Simulation summary

r2SCAN meta-GGA gives Ti3Rh [Cmcm] a B_0 of 148 GPa. r2SCAN meta-GGA predicts that Sr2PdAuAs2 [P-6m2, No. 187] has a B_0 of 67 GPa.